DFT results

Formula & Space group & Case & Functional & Remark & HSE06 donor charge transition level below the conduction band minimum [eV] & Deepest defect level from the nearest band edge (HSE06) [eV] \\
\hline
orthorhombic CdHg$_{2}$Te$_{2}$Se & Cmc2$_{1}$ & Cl at an interstitial site & a hydrogen-like model (on r2SCAN+rVV10's band mass) & a hydrogen-like estimate & 0.00 & 0.00 \\